With vdW-DF-C09, we obtain for Nb₃W₅Se₈S₈ (P1, #1) (remark: doubtful: it includes the strain energy of another functional's geometry) an energy of mixing from WSeS and NbSeS in the C2/m structure of 6.031 meV/atom.